{"formula": "amorphous InGaZnO4 of low density (4.75 g/cm³)", "case": "O atom (bonded to 1 In, 1 Ga and 2 Zn; 3.17 Å from the defect) at interstitial H (charge +1; as a hydroxyl; nearest metals Zn at 2.4 Å, Zn at 2.4 Å, Ga at 2.7 Å, In at 2.9 Å and Zn at 3.4 Å)", "xc": "r²SCAN", "remark": "not checked against measurements; a learned potential made the glass; without the cell's charged background, about 0.2 eV higher per unit of positive charge; with the core hole its sign may differ", "O 1s XPS binding energy shift (initial-state approximation) referenced to the mean of all O sites in the defect-free film [eV]": 0.36, "O 1s binding energy shift without final-state effects, relative to the same atom in the absence of the defect [eV]": 0.16}